TASK on r²SCAN geometries run on Zn-site-doped ZnO (P63mc, [Ti]/([Ti]+[Zn]) = 6.25%, N_Ti = 2.6×10²¹ cm⁻³), periodic array of neutral dopants, at the undoped r2SCAN lattice, no spin-orbit coupling (remark: not checked against measurements; dopant states pin the Fermi level, so the carrier count is an estimate) finished: mean energy of the second-lowest majority-spin Ti d level in the conduction band (above the valence band edge) = 5.20 eV, bottom of the second-lowest majority-spin Ti d level in the conduction band (above the valence band edge) = 4.67 eV, top of the second-lowest majority-spin Ti d level in the conduction band (above the valence band edge) = 5.89 eV, filling of the second-lowest majority-spin Ti d level in the conduction band = 0.0 %, share on Ti of the second-lowest majority-spin Ti d level in the conduction band = 65 %
LAK on r²SCAN geometries run on titanium-doped R3m InGaZnO4 with a dopant concentration of 3.1×10²¹ cm⁻³ (25% of the zinc sites), crystal with Ga and Zn in separate layers, periodic array of neutral dopants, at the undoped r2SCAN lattice, no spin-orbit coupling (remark: not checked against measurements; dopant states pin the Fermi level, so the carrier count is an estimate; the valence band edge is ill-defined) finished: mean energy of the second-lowest majority-spin Ti d level in the conduction band (above the valence band edge) = 5.37 eV, bottom of the second-lowest majority-spin Ti d level in the conduction band (above the valence band edge) = 5.08 eV, top of the second-lowest majority-spin Ti d level in the conduction band (above the valence band edge) = 5.89 eV, filling of the second-lowest majority-spin Ti d level in the conduction band = 0.0 %, share on Ti of the second-lowest majority-spin Ti d level in the conduction band = 64 %